Calculated properties

Crystal; Space group; Case; Theory; Remark; a_iso(⁶⁷Zn) [MHz]; Axial hyperfine parameter b(⁶⁷Zn) (where A∥ = a + 2b) [MHz]
wurtzite OZn; No. 186; substitutional Rh on the Zn site, charge +1, spin 1, about C3v symmetry, nucleus: Zn with 4 O at 1.96 to 1.97 Å, 3.34 Å from the atom with the most spin, mean of 6 alike; HSE06 hybrid DFT; the isotropic part lacks core polarization; 0.92; -0.40